DFT results

Sn2Hg2S3Te [R3m, rhombohedral] / PET-MAD-S 1.6 (machine-learned potential) (remark: without LO-TO splitting) / top optical phonon: 264 cm⁻¹
Pd2AlPb intermetallic [P21/c, monoclinic] / PBEsol (remark: without LO-TO splitting) / top optical phonon: 351 cm⁻¹
Hg2Zn4SeTe5 [P3m1, trigonal] / PET-OMat-S (machine-learned potential) (remark: without LO-TO splitting) / top optical phonon: 204 cm⁻¹
In4MnPd5 intermetallic [P4/mmm, tetragonal] / PBEsol (remark: not the ground state; without LO-TO splitting) / top optical phonon: 212 cm⁻¹
RbNaAg2Se2 (rubidium sodium silver selenide) [C2/m, monoclinic] / r²SCAN+D3(BJ)-ATM (remark: without LO-TO splitting) / top optical phonon: 283 cm⁻¹
CaSbSe2F [P4/nmm, tetragonal] / PET-MAD-S 1.6+D3(BJ) (machine-learned potential) (remark: without LO-TO splitting) / top optical phonon: 347 cm⁻¹
triclinic tetrathiafulvalene (C6H4S4) / CHGNet 0.3.0+D3(BJ) (machine-learned potential) (remark: without LO-TO splitting) / top optical phonon: 3204 cm⁻¹
Sr2GaP2O8F2 [P21/c, monoclinic], biaxially strained by +1.5% in the (001) plane / PET-OMAD-S+D3(BJ) (machine-learned potential) (remark: without LO-TO splitting) / top optical phonon: 1036 cm⁻¹
C16H10ZnN4O2 [P-1, triclinic], 3 GPa / rVV10 (remark: without LO-TO splitting) / top optical phonon: 3157 cm⁻¹
Ta4IrZn3 intermetallic [Pmmm, orthorhombic] / PBEsol (remark: without LO-TO splitting) / top optical phonon: 228 cm⁻¹
Co4Ga [I4/m] / r2SCAN (remark: doubtful; without LO-TO splitting) / top optical phonon: 265 cm⁻¹
Sc2Ag2Cu2CdIn [P-4m2] / HSE06 (remark: without LO-TO splitting) / top optical phonon: 216 cm⁻¹
Ca2Pb4Se3S3 [P2/m] / r2SCAN (remark: without LO-TO splitting) / top optical phonon: 238 cm⁻¹
Ag3Ba2SrAsSb2 [Amm2] / PET-OMat-S (machine-learned potential) (remark: without LO-TO splitting) / top optical phonon: 153 cm⁻¹
Al4GaN5 [I-4] / PET-MAD-S 1.6 (machine-learned potential) (remark: without LO-TO splitting) / top optical phonon: 728 cm⁻¹
Rh7Zn intermetallic [Fm-3m, cubic] / PET-OMat-S (machine-learned potential) (remark: without LO-TO splitting) / top optical phonon: 248 cm⁻¹